Formula	Symmetry	System	Method	Remark	Result
amorphous phase of In-Ga-Zn-O with 2:3:1 cation stoichiometry	-	O vacancy (charge +1; the missing O was bonded to 2 In, 1 Ga and 1 Zn; nearest metals Zn at 1.6 Å, In at 1.9 Å, In at 2.4 Å, Ga at 2.6 Å and Ga at 3.7 Å)	LAK on r2SCAN geometries	not checked against measurements; a learned potential made the glass; it may ionize in a larger cell; this form is never the stable one in HSE06	RMS field spread σB of the whole In, Ga and H EPR hyperfine pattern about its center of gravity 580.6 mT; standard deviation of the full EPR spectrum due to In, Ga and H hyperfine splittings excluding the largest-contributing nucleus 14.9 mT; normalized participation ratio of the spin density (~170-atom cell) 0.033
wurtzite GaN	P63mc	Fe on Ga's site next to a vacancy of Ga, charge -3, spin 5/2, about C1 symmetry, nucleus: N with 1 Fe at 1.83 Å and 2 Ga at 1.85 to 1.86 Å, 1.83 Å from the atom with the most spin	r2SCAN on HSE06 geometries	in a test radical the isotropic part was over 25% off the all-electron value	¹⁴N Fermi contact hyperfine constant 8.81 MHz; nitrogen-14 anisotropic hyperfine parameter (A∥ − a)/2 1.38 MHz
gaseous IrFCl2⁻	-	doublet, anion of: dichlorofluoroiridium	ωB97X-D3(BJ)	-	lowest Hirshfeld atomic spin density among the Cl atoms -0.01; highest Hirshfeld-partitioned spin population at a single Cl center 0.08
the gas-phase oxidative addition MoCp(CO)(NO) + CH3CH2I → Mo(C2H5)CpI(CO)(NO)	-	-	transition-state theory with Eckart tunneling on ωB97M-V//ωB97X-D3(BJ) (ωB97X-V for some structures)	this method missed its lab check on rates; may be far slower at low pressure; backside and radical paths weren't searched	high-pressure-limit log₁₀(reaction efficiency per collision) at 100 °C -8.2; high-pressure-limit log₁₀(reaction efficiency per collision) at 200 °C -7.8; high-pressure-limit log₁₀(reaction efficiency per collision) at 300 °C -7.5; high-pressure-limit log₁₀(reaction efficiency per collision) at 400 °C -7.3